First-principles data

Crystal & Case & Theory & Remark & O K-edge XAS onset shift vs. the same atom in the defect-free structure [eV] & Defect-induced shift of the same atom's O K-edge absorption centroid [eV] \\
\hline
InGaZnO4 in a low-density amorphous state at 5.24 g/cm³ & O atom (neighbours Ga at 2.05 Å (which has 5 O), In at 2.16 Å (5 O), In at 2.21 Å (4 O), In at 2.23 Å (5 O); 2.44 Å from the defect) at an O vacancy (charge 0; the missing O was bonded to 2 In and 1 Ga; nearest metals In at 2.4 Å, In at 2.5 Å, Ga at 3.1 Å, Ga at 3.4 Å and In at 3.5 Å) & r²SCAN with half a core hole & such values missed their lab check; a learned potential made the glass & -0.28 & -0.19 \\